DFT-r2SCAN predicts that Sr3Mg2Au3In (Amm2, orthorhombic) has a ratio of absorption cross-section to particle volume for a small sphere suspended in water at wavelengths of 400 to 700 nm of 32 μm²/μm³ and a ratio of absorption cross-section to particle volume for a small sphere suspended in water at wavelengths of 700 to 1350 nm of 6.0 μm²/μm³.
DFT-r2SCAN predicts that La3Pt8Zn (R3m, rhombohedral) has a ratio of absorption cross-section to particle volume for a small sphere suspended in water at wavelengths of 400 to 700 nm of 13 μm²/μm³ and a ratio of absorption cross-section to particle volume for a small sphere suspended in water at wavelengths of 700 to 1350 nm of 4.9 μm²/μm³.
DFT-r2SCAN gives Sc2AuSe (Cmcm, orthorhombic) a ratio of absorption cross-section to particle volume for a small sphere suspended in water at wavelengths of 400 to 700 nm of 23 μm²/μm³ and a ratio of absorption cross-section to particle volume for a small sphere suspended in water at wavelengths of 700 to 1350 nm of 9.3 μm²/μm³.
DFT-r2SCAN predicts that La4AuAl (P2_1/m, monoclinic) has a ratio of absorption cross-section to particle volume for a small sphere suspended in water at wavelengths of 400 to 700 nm of 19 μm²/μm³ and a ratio of absorption cross-section to particle volume for a small sphere suspended in water at wavelengths of 700 to 1350 nm of 4.1 μm²/μm³.
DFT-r2SCAN predicts that CsCl-type YTl (Pm-3m, cubic) has a ratio of absorption cross-section to particle volume for a small sphere suspended in water at wavelengths of 400 to 700 nm of 16 μm²/μm³ and a ratio of absorption cross-section to particle volume for a small sphere suspended in water at wavelengths of 700 to 1350 nm of 4.3 μm²/μm³.
DFT-r2SCAN gives ScMgPdCu (F-43m, cubic) a ratio of absorption cross-section to particle volume for a small sphere suspended in water at wavelengths of 400 to 700 nm of 33 μm²/μm³ and a ratio of absorption cross-section to particle volume for a small sphere suspended in water at wavelengths of 700 to 1350 nm of 3.0 μm²/μm³.
DFT-r2SCAN predicts that Zr2Ir2Au (P4/mbm, tetragonal) has a ratio of absorption cross-section to particle volume for a small sphere suspended in water at wavelengths of 400 to 700 nm of 13 μm²/μm³ and a ratio of absorption cross-section to particle volume for a small sphere suspended in water at wavelengths of 700 to 1350 nm of 5.8 μm²/μm³.
DFT-r2SCAN predicts that YMgAu4Ga2 (R-3m, rhombohedral) has a ratio of absorption cross-section to particle volume for a small sphere suspended in water at wavelengths of 400 to 700 nm of 20 μm²/μm³ and a ratio of absorption cross-section to particle volume for a small sphere suspended in water at wavelengths of 700 to 1350 nm of 2.4 μm²/μm³.